Simulation summary

Compound, Space group, System, Theory, Work function [eV]
CoCu(11-20), P-6m2, 7.4 Å film, PBEsol, 4.50